Calculated properties

PET-OMat-S (machine-learned potential) run on Ba2Sc2O5 (space group Pbam) finished: volume = 16.1 Å³/atom
r²SCAN run on PbZnSbF (space group P4/nmm) finished: volume = 21.8 Å³/atom